{"compound": "niobium tungsten selenide (NbWSe4)", "space_group": "Pmmn, No. 59", "method": "PBE+D3(BJ)", "lattice parameter along the a axis [Å]": 3.348, "lattice constant b [Å]": 12.60, "lattice constant c [Å]": 5.795}
{"compound": "intermetallic InAu2Bi", "space_group": "P-6m2, No. 187", "method": "PET-OMAD-S (machine-learned potential)", "ΔE_f [eV atom⁻¹]": -0.1}
{"compound": "HfZr5Si2O16", "space_group": "I-4m2, No. 119", "method": "MACE-MPA-0+D3(BJ) (machine-learned potential)", "ΔE_f [eV atom⁻¹]": -3.4}
{"compound": "strontium copper antimonide (SrCu2Sb2)", "space_group": "P4/nmm, No. 129", "system": "(100) face, film 6.8 angstroms in thickness", "method": "PET-OMAD-S (machine-learned potential)", "surface formation energy [J/m²]": 0.6}
{"compound": "tin oxide (SnO2)", "space_group": "P6_3mc, No. 186", "method": "GLLB-SC", "calculated direct gap E_g,dir [eV]": 4.083, "measured": "SnO2 (rutile, P42/mnm): band gap = 3.7 eV (0 K)"}
{"compound": "(11-20) 6R-CaSi2 surface", "system": "film 5.8 angstroms in thickness", "method": "RPBE", "remark": "doubtful: it includes the strain energy of another functional's geometry", "surface formation energy [J/m²]": 0.7}
{"compound": "Sr2HfZrO6", "space_group": "I4/m", "method": "PBEsol", "ΔE_f [eV atom⁻¹]": -3.4}
{"compound": "GaAlAsSb", "space_group": "P3m1", "system": "(11-20) surface, 4.2 Å film", "method": "HSE06", "E_vac − E_CBM [eV]": 3.6}
{"compound": "(110) intermetallic CoFe surface", "space_group": "Pm-3m, No. 221", "system": "film 9.9 angstroms in thickness", "method": "LDA", "magnetic moment [Bohr magnetons per atom]": 2.2}
{"compound": "gallium selenide (GaSe)", "space_group": "P6_3/mmc, No. 194", "method": "PBE", "remark": "doubtful", "avg. Fermi velocity v_F [10⁵ m/s]": 6.758}
{"compound": "sinoite (Si2N2O)", "system": "(110) face, film 4.7 angstroms in thickness", "method": "PBE+D4", "valence band maximum below the vacuum level [eV]": 6.8}
{"compound": "indium gallium phosphide (In2GaP3)", "space_group": "P3m1, No. 156", "method": "PBEsol", "ΔE_f [eV atom⁻¹]": -0.2}